formula	space group	functional	result
chalcopyrite InLiTe2	-	r²SCAN	min. optical phonon freq. at Γ (imag. as negative) 45.99 cm-1; Tr(κL)/3 at room temperature 5.186 W/m·K; κ_lat ⊥ c at room temperature 4.497 W/m·K; κL along the c axis at room temperature 6.563 W/m·K; average lattice thermal conductivity of the isotopically pure crystal at room temperature 5.281 W/m·K
SnHgCu2SeTe3	Cm	r²SCAN	θD from the mean sound velocity 192.7 K
Ti2NbSiC4	P3m1	HSE06	enthalpy of formation -0.15 eV/atom
AlCdSbSe	R3m	MACE-MPA-0+D3(BJ) (machine-learned potential)	cell volume per atom 28.5 Å^3/atom